tetragonal ordered Ba$_2$LaAl$_{0.5}$In$_{0.5}$O (space group I4/mmm) / vdW-DF-C09 / density of states within about 0.2 eV of the Fermi energy 0.783 states/eV per atom
orthorhombic Cu$_4$BaP$_2$ (space group Cmmm) / MS-PBEl / density of states within about 0.2 eV of the Fermi energy 0.352 states/eV per atom
hexagonal Al$_3$ZnTi$_3$Si$_2$ (space group P-62m) / LDA / density of states within about 0.2 eV of the Fermi energy 0.614 states/eV per atom
NbCoNiSi2 (space group I-4m2) / r2SCAN+rVV10 / density of states within about 0.2 eV of the Fermi energy 0.428 states/eV per atom / spin polarisation of the electronic states near the Fermi level -6.18 % / maximum atom-resolved spin moment 0.729 Bohr magnetons
orthorhombic MgLa (space group Cmcm) / PBEsol / density of states within about 0.2 eV of the Fermi energy 1.006 states/eV per atom / mean magnitude of the group velocity on the Fermi surface 3.232 10⁵ m/s / direction-averaged ω$_p$ 3.700 eV / direction-averaged ρλ 15.54 10⁻¹⁶ Ω m²
tetragonal WTa$_2$Ti (space group P4/mmm) / HSE06 / density of states within about 0.2 eV of the Fermi energy 1.072 states/eV per atom / mean magnitude of the group velocity on the Fermi surface 4.824 10⁵ m/s
hexagonal ZrWGe$_2$ (space group P-6m2), fixed WTiGe$_2$ cell / HSE06 (remark: doubtful) / density of states within about 0.2 eV of the Fermi energy 0.349 states/eV per atom
LaCoAl (space group C2/m) / AM05 / density of states within about 0.2 eV of the Fermi energy 0.709 states/eV per atom
monoclinic In$_3$AuSr$_2$ (space group Cm) / TM / density of states within about 0.2 eV of the Fermi energy 0.488 states/eV per atom
tetragonal Cu$_2$SrSiAs (space group I4mm), fixed SrPd$_2$SiAs cell / SG4 / density of states within about 0.2 eV of the Fermi energy 0.267 states/eV per atom
monoclinic Cu$_3$AsTe$_2$Se$_2$ (space group C2), +3% [001] uniaxial strain / LDA / density of states within about 0.2 eV of the Fermi energy 0.417 states/eV per atom
orthorhombic TiZr$_2$MoN$_4$ (space group Cmmm) / HSE06 / density of states within about 0.2 eV of the Fermi energy 0.192 states/eV per atom
orthorhombic AlSc$_3$Si$_2$ (space group Immm), +3.38% [100]/[010] shear strain / LDA / density of states within about 0.2 eV of the Fermi energy 0.577 states/eV per atom / elastic strain energy 7.254 meV per atom / shearing stress 3.862 GPa
cubic Ga$_2$Ir (space group Fm-3m) / r2SCAN / density of states within about 0.2 eV of the Fermi energy 0.410 states/eV per atom / mean magnitude of the group velocity on the Fermi surface 9.089 10⁵ m/s / shear modulus (VRH average) 26.98 GPa / Young's modulus E in the Hill approximation 76.47 GPa / elastic modulus C$_{11}$ 181.6 GPa / elastic modulus C$_{12}$ 140.5 GPa
tetragonal Al$_3$Cu$_2$Nb (space group P4/mmm), fixed NbPd$_2$Al$_3$ cell / PBEsol / density of states within about 0.2 eV of the Fermi energy 0.416 states/eV per atom / direction-averaged ω$_p$ 5.179 eV / Drude ħω_p (ab-plane component) 5.180 eV / bare c-axis plasma frequency ω$_p$,c 5.178 eV / direction-averaged ρλ 11.47 10⁻¹⁶ Ω m² / product of resistivity and electron mean free path in the ab plane 11.37 10⁻¹⁶ Ω m²
Ti3ZnGa3Ge2 (space group P-62m), on the lattice of Sc3ZnGa3Ge2 / LDA / density of states within about 0.2 eV of the Fermi energy 0.843 states/eV per atom